[HSE12s] Sr2Ag2Al (Immm): volume = 28.1 Å³ per atom
[GGA-PBEsol] MnInNO (Pmc2₁, orthorhombic), same cell size and shape as MgInNO: net magnetic moment = 1.21 μB per atom
[LDA] ordered Mg₀.₇₅Cd₀.₂₅Se (P4̄3m, cubic): volume = 25.8 Å³ per atom
[HISS] SrAlSi (Cmcm, orthorhombic): calculated band gap = 0.00 eV [measured: SrAlSi (phase not stated): band gap = 0 eV (a metal, no gap)]
[SevenNet-0 (machine-learned potential)] Zr2W3Al (R-3m): elastic constant C44 = 40.24 GPa, Poisson's ratio (Hill average) = 0.385, longitudinal speed of sound in a polycrystal = 4.719 km/s, transverse speed of sound in a polycrystal = 2.041 km/s, elastic Debye temperature = 259.2 K
[r²SCAN] SrAl2S4 (I422) (remark: without LO-TO splitting): highest zone-center phonon frequency = 519 cm⁻¹
[HISS] Ca₃Al₄Ga₂ (P6̄2m, hexagonal): calculated band gap = 0.00 eV
[r²SCAN] ZnCd₂C₃N₆ (C2/m, monoclinic), +2% (010) biaxial strain: lowest optical phonon at the zone centre (negative if imaginary) = 82.63 cm⁻¹, mean electronic relative permittivity = 4.261, long-wavelength refractive index (mean over directions) = 2.064
[HSE06] Ni₄Au (C2/m, monoclinic), same cell size and shape as Pt₄Au: calculated band gap = 0.00 eV
[GGA-PBEsol] ReAlSi (P4/nmm, tetragonal): formation energy = -0.53 eV per atom
[r2SCAN+D4] AuCuGa₂O₄ (P6̄m2, hexagonal), P = 8 GPa: volume = 11.0 Å³ per atom
[rSCAN] NaLiO (F4̄3m, cubic): volume = 11.4 Å³ per atom
[GW (G0W0 from HSE06)] CuGaSe2 (P-4m2): calculated band gap = 0.96 eV [measured: CuGaSe2 (chalcopyrite, I-42d): band gap = 1.68 eV]
[HSE06] Li₂AgAs (P6₃/mmc, hexagonal): volume = 17.1 Å³ per atom
[r2SCAN+rVV10] Ge₂LaNbO₆ (R3, rhombohedral): volume = 14.1 Å³ per atom
[HSE06] chalcopyrite CuBSe₂, -3% (100) biaxial strain: calculated smallest direct gap = 2.159 eV, energy relative to the unstrained cell = 14.84 meV/atom, mean in-plane stress, positive in tension = -4.774 GPa